Calculated properties

| Compound | Case | Method | Remark | Result |
|---|---|---|---|---|
| bare Ru(0001) surface | reaction [C12H28NSi]* + HfCl4 → Cl* + [C12H28NSi]HfCl3* at a full inhibitor layer of (dimethylamino)dimethyl(octyl)silane (bound by SiMe2(nOct)(NMe2) → SiC12H28N* + ½ H2; 1.9 per nm²), less one molecule per cell,, 1.57 nm² surface unit cell, gas-phase pressure of 10 Pa | transition-state theory on optB88-vdW//r2SCAN+rVV10 | not checked against measurements; from a constrained structure, not a true saddle; the reference layer relaxed to a lower form; with estimated vibrations | base-10 logarithm of the unimolecular rate constant from the adsorbed state in s⁻¹ at 250 °C 2.0 |
| bare Cu(111) surface | reaction Ru(tmm)(CO)3 → Ru(tmm)(CO)2* + CO* (Ru(tmm)(CO)3 = tricarbonyl(trimethylenemethane)ruthenium) at a full inhibitor layer of butanethiol (bound by BuSH → C4H9S* + ½ H2; 6.1 per nm²), 1.48 nm² surface unit cell, gas-phase pressure of 10 Pa | transition-state theory on optB88-vdW//r2SCAN+rVV10 | not checked against measurements; a structure isn't fully relaxed; a surface atom is drawn up, over an unknown barrier; from a constrained structure, not a true saddle; the inhibitors move aside, over an unknown barrier; with estimated vibrations | base-10 logarithm of the unimolecular rate constant from the adsorbed state in s⁻¹ at 250 °C -24.0; decadic logarithm of the reaction probability per incident molecule at 250 °C -38.4 |
| Si(100)-2×1 fully covered by H–Si–Si–NH$_2$ dimers with the same orientation along the row | reaction [C4H9S]* + Ru(EtCp)2 → EtCp* + [C4H9S]Ru(EtCp) (Ru(EtCp)2 = bis(ethylcyclopentadienyl)ruthenium) at a full inhibitor layer of butanethiol (bound by BuSH + NH2* → C4H9S* + NH3; 3.4 per nm²), less one molecule per cell,, 1.18 nm² surface unit cell, gas-phase pressure of 10 Pa | transition-state theory on optB88-vdW//r2SCAN+rVV10 | not checked against measurements; a higher saddle may lie on the way; crowded by its periodic images; from a constrained structure, not a true saddle; with estimated vibrations | base-10 logarithm of the unimolecular rate constant from the adsorbed state in s⁻¹ at 250 °C -25.6 |
| β-Si3N4(0001) with 6.0 OH and 6.0 NH per nm², carrying the product of O-H* + Ru(cymene)(chd) → O-Ru(cymene)(chd·H)* | reaction Ru(cymene)(chd·H)* + H2 → RuH(cymene)(chd·H)* + H* (with that H on an atom that held the fragment), 1.50 nm² surface unit cell, gas-phase pressure of 10 Pa | transition-state theory on optB88-vdW//r2SCAN+rVV10 | not checked against measurements; a lower path may exist; the slab has a lower form; with estimated vibrations | base-10 logarithm of the unimolecular rate constant from the adsorbed state in s⁻¹ at 250 °C 2.4 |